Simulation summary

amorphous InGaZnO_x (In/Ga/Zn molar ratio 1/2/1), Zn atom (with a share of the trapped electrons; neighbours O at 1.97, 2.11 and 2.15 Å; nearest metal Ga at 2.58 Å; 1.71 Å from the defect) at an O vacancy holding one H (charge -1; as H on metal; the missing O was bonded to 1 In, 1 Ga and 1 Zn; nearest metals Ga at 1.6 Å, Zn at 1.7 Å, In at 2.5 Å, Zn at 3.2 Å and Ga at 3.2 Å) by LAK on r²SCAN geometries (remark: such values missed their lab check; a learned potential made the glass; metals trap two of the electrons, and in HSE06 such forms are almost never as stable as charge +1) => C_Q(⁶⁷Zn) 18.1 MHz, EFG tensor asymmetry 0.46
amorphous In-Zn mixed oxide with a molar In-to-Zn ratio of 2:1, Zn atom (neighbours O at 1.84, 1.88 and 1.92 Å; nearest metal Zn at 2.71 Å; 2.68 Å from the defect) at an O vacancy (charge +2; the missing O was bonded to 1 In and 3 Zn; nearest metals Zn at 1.8 Å, Zn at 2.0 Å, In at 2.7 Å, Zn at 2.7 Å and In at 3.3 Å) by r2SCAN meta-GGA (remark: such values missed their lab check; a learned potential made the glass) => C_Q(⁶⁷Zn) 52.9 MHz, EFG tensor asymmetry 0.38